DFT results

Compound & Space group & Theory & Result \\
\hline
Re2SbO6 & C2/c & DFT (r2SCAN) & width of the hyperbolic range of photon energy 0.23 eV; chroma C* 8; lightness L* 54; redness a* 7; yellowness b* -3; least plasma energy over polarisations 0.63 eV \\
GaZr$_{4}$Ge$_{7}$ & I$\bar{4}$m2 & DFT (r2SCAN) & shear modulus 82 GPa; Young's modulus 201 GPa \\
ScCo3B2 & P6/mmm & Meep, on r2SCAN & wire-grid extinction ratio at 365 nm 27.9 dB; wire-grid transmittance at 365 nm 65 % \\
ordered Mg$_{0.25}$Zn$_{0.75}$Se & P$\bar{4}$3m & Boltzmann equation in the hybrid HSE06 & share of the lattice thermal conductivity that is tunnelling between modes at 300 K by the Boltzmann equation in HSE06 2.00 %; ratio of the best direction's lattice thermal conductivity to the worst's at 300 K by the Boltzmann equation in HSE06 1.00; lattice thermal conductivity in HSE06 at 300 K in the worst direction 13.0 W/(m K); mean width of the phonons, as a share of their frequency, at 300 K by the Boltzmann equation in HSE06 0.80 %; mean lattice thermal conductivity at 300 K by the Boltzmann equation in HSE06 13.05 W/(m K) \\